DFT results

According to MACE-MPA-0 (machine-learned potential), Cu1 Ir1 Sc2 [#225] (+2.4% (110) biaxial strain, out-of-plane dimension fixed) has an energy relative to the unstrained cell of 15.35 meV/atom and a mean in-plane stress, positive in tension of 5.666 GPa.
At the DFT (PBEsol) level, Ge12 Si3 Sn1 [#156] (-3% equibiaxial strain in (0001)) shows an energy relative to the unstrained cell of 21.32 meV/atom and a mean in-plane stress, positive in tension of -5.170 GPa.
At the SevenNet-0 (machine-learned potential) level, CdGaAlSSe3 [P1] (+2% biaxial strain in the (001) plane, other dimensions held) shows an energy relative to the unstrained cell of 3.999 meV/atom and a mean in-plane stress, positive in tension of 1.189 GPa.
At the DFT (LDA) level, MgLiCuSnS4 [I-4] (+3% biaxial strain in the (001) plane) shows an energy relative to the unstrained cell of 6.228 meV/atom and a mean in-plane stress, positive in tension of 1.637 GPa.
According to DFT (PBEsol), Al2 Ga1 N3 [#129] (-2.4% equibiaxial strain in (110)) has an energy relative to the unstrained cell of 15.26 meV/atom and a mean in-plane stress, positive in tension of -12.27 GPa.
At the PET-MAD-S 1.6+D3(BJ) (machine-learned potential) level, monoclinic AlNbO4 (-1% equibiaxial strain in (001)) shows an energy relative to the unstrained cell of 2.936 meV/atom and a mean in-plane stress, positive in tension of -4.087 GPa.
According to DFT (r2SCAN), C3 Si2 Zr1 [#44] (-1.2% equibiaxial strain in (100)) has an energy relative to the unstrained cell of 5.314 meV/atom and a mean in-plane stress, positive in tension of -5.853 GPa.
According to PET-OMat-S (machine-learned potential), Co1 Sc1 Zn1 Zr1 [#99] (shear strain of +3% between the [001] and [100] directions) has an energy relative to the unstrained cell of 1.905 meV/atom and a shear stress of 1.182 GPa.
According to DFT (r2SCAN), wakefieldite (YVO4) (-4.5% equibiaxial strain in (001)) has an energy relative to the unstrained cell of 49.01 meV/atom and a mean in-plane stress, positive in tension of -14.12 GPa.
According to hybrid DFT (HSE06), As2 Ga3 In2 Sb3 [#160] (+0.5% equibiaxial strain in (10-10)) has an energy relative to the unstrained cell of 0.511 meV/atom and a mean in-plane stress, positive in tension of 0.591 GPa.
According to PET-OMat-S (machine-learned potential), Bi1 Ti1 Zn1 [#139] (shear strain of +1.8% between the [110] and [001] directions) has an energy relative to the unstrained cell of 0.475 meV/atom and a shear stress of 0.484 GPa.
According to PET-OMAD-S (machine-learned potential), C2 Cu1 Na1 [#123] (-1% equibiaxial strain in (110)) has an energy relative to the unstrained cell of 2.725 meV/atom and a mean in-plane stress, positive in tension of -2.654 GPa.
At the DFT (PBEsol) level, ScTaO4 [I-4m2] (-0.75% uniaxial strain along [001]) shows an energy relative to the unstrained cell of 0.369 meV/atom and a uniaxial stress, positive in tension of -0.961 GPa.
According to DFT (PBEsol), B2 N1 P1 [#122] (+2% strain along [100], no Poisson relaxation) has an energy relative to the unstrained cell of 5.005 meV/atom and a uniaxial stress, positive in tension of 9.638 GPa.
At the MACE-MPA-0 (machine-learned potential) level, hexagonal CdSe (under uniaxial strain of -0.75% in the [11-20] direction) shows an energy relative to the unstrained cell of 0.193 meV/atom and a uniaxial stress, positive in tension of -0.274 GPa.
At the hybrid DFT (HSE06) level, MgSn4Se5 [R-3m] (+1% biaxial strain in the (0001) plane, other dimensions held) shows an energy relative to the unstrained cell of 1.947 meV/atom and a mean in-plane stress, positive in tension of 1.185 GPa.